2-MnP4, under biaxial strain of -1% in the (010) plane by hybrid DFT (HSE06) -> lowest ω_opt(Γ) (< 0 if imaginary) 175.7 cm⁻¹
L12 Ni3Al, under biaxial strain of -0.8% in the (001) plane by MACE-MPA-0 (machine-learned potential) -> lowest ω_opt(Γ) (< 0 if imaginary) 180.3 cm⁻¹
KCoO2 (space group P4/nmm), (001)-plane biaxial strain: +2%, cell clamped out of plane by DFT (r2SCAN) (remark: not the ground state) -> lowest ω_opt(Γ) (< 0 if imaginary) 98.74 cm⁻¹
KAlGeO4 (space group I-4) by DFT (LDA) -> lowest ω_opt(Γ) (< 0 if imaginary) 116.2 cm⁻¹